| Compound | System | Functional | Remark | Result |
|---|---|---|---|---|
| bare Cu(111) | ordered monolayer of the sulfonic acid C18H38O3S (R-SO3H → RSO3* + ½ H2, R = octadecyl), 4.55 molecules per nm², 1 per cell | optB88-vdW on rev-vdW-DF2 geometries | not checked against measurements | ΔE_rxn per molecule (vs uncoated surface + gas, negative if favourable) -3.21 eV |
| bare monoclinic HfO2(-111) | ordered monolayer of the phosphonic acid C2H7O3P (R-PO(OH)2 → RPO3H* + H*, R = ethyl, H* on a surface anion), 4.58 molecules per nm², 2 per cell | BEEF-vdW on rev-vdW-DF2 geometries | not checked against measurements; a proton has passed between the heads, so the equation gives their average form | ΔE_rxn per molecule (vs uncoated surface + gas, negative if favourable) -2.24 eV |
| unfunctionalized Cu₂O(111) | ordered monolayer of the phosphonic acid C6H2F5O3P (R-PO(OH)2 → RPO3H* + H*, R = pentafluorophenyl, H* on a surface anion), coverage 2.15 molecules nm⁻², 2 per surface cell | optB88-vdW on rev-vdW-DF2 geometries | not checked against measurements; a non-stoichiometric surface may be more stable; a proton has passed between the heads, so the equation gives their average form; includes a rearrangement of the surface | ΔE_rxn per molecule (vs uncoated surface + gas, negative if favourable) -2.81 eV |
| clean α-Al₂O₃(0001) surface | ordered monolayer of the thiol C8H18S (R-SH → RS* + H*, R = octyl, H* on a surface anion), coverage 5.11 molecules nm⁻², 1 per surface cell | rev-vdW-DF2 | not checked against measurements | ΔE_rxn per molecule (vs uncoated surface + gas, negative if favourable) -2.01 eV; monolayer formation energy per unit area from the uncoated surface and the gas (negative if favourable) -10.3 eV/nm² |
| bare Mo(110) | ordered monolayer of the phosphonic acid C4H11O3P (R-PO(OH)2 → RPO3H* + ½ H2, R = butyl), 3.58 molecules per nm², 1 per cell | r²SCAN+rVV10 on rev-vdW-DF2 geometries | not checked against measurements | ΔE_rxn per molecule (vs uncoated surface + gas, negative if favourable) -3.15 eV; WF of the uncoated surface 4.76 eV |
| bare Ru(0001) | ordered monolayer of the thiol C12H26S (R-SH → RS* + ½ H2, R = dodecyl), 3.97 molecules per nm², 1 per cell | BEEF-vdW on rev-vdW-DF2 geometries | not checked against measurements | ΔE_rxn per molecule (vs uncoated surface + gas, negative if favourable) -2.48 eV; WF of the uncoated surface 5.23 eV |
| unfunctionalized TiN(100) | ordered monolayer of the carboxylic acid C5H10O2 (R-COOH → RCOO* + ½ H2, R = butyl), coverage 3.74 molecules nm⁻², 1 per surface cell | optB88-vdW on rev-vdW-DF2 geometries | not checked against measurements | ΔE_rxn per molecule (vs uncoated surface + gas, negative if favourable) -2.84 eV |
| clean W(110) | ordered monolayer of the phosphonic acid C4H11O3P (R-PO(OH)2 → RPO3* + H2, R = butyl), coverage 3.54 molecules nm⁻², 1 per surface cell | rev-vdW-DF2 | not checked against measurements | ΔE_rxn per molecule (vs uncoated surface + gas, negative if favourable) -3.60 eV; monolayer formation energy per unit area from the uncoated surface and the gas (negative if favourable) -12.7 eV/nm²; WF of the uncoated surface 5.11 eV |
| adsorbate-free anatase TiO₂(101) | ordered monolayer of the carboxylic acid C13H10O2 (R-COOH → RCOO* + H*, R = biphenyl-4-yl, H* on a surface anion), coverage 3.45 molecules nm⁻², 2 per surface cell | r²SCAN+rVV10 on rev-vdW-DF2 geometries | not checked against measurements; protons moved, so the layer isn't quite the equation's product | ΔE_rxn per molecule (vs uncoated surface + gas, negative if favourable) -2.01 eV |
| α-quartz SiO2(0001) with 9.7 geminal silanols per nm² | ordered monolayer of the silanetriol C12H28O3Si (O-H* + R-Si(OH)3 → O-Si(OH)2R* + H2O, R = dodecyl), 4.87 molecules per nm², 1 per cell | rev-vdW-DF2 | not checked against measurements; the silanes aren't cross-linked; includes a rearrangement of the surface | ΔE_rxn per molecule (vs uncoated surface + gas, negative if favourable) -1.39 eV; monolayer formation energy per unit area from the uncoated surface and the gas (negative if favourable) -6.8 eV/nm² |